Simulation summary

When a freestanding MgO thin film with (110) surfaces and 10 cation layers derived from the Fm-3m rocksalt structure (2×2 cell, with 7 H2O taken up on each face per 50 Å² cell) is calculated with r²SCAN+rVV10 (remark: not checked against measurements), the energy relative to the bulk rock salt (Fm-3m) phase and free H2O at 0 K is -185.9 meV per cation.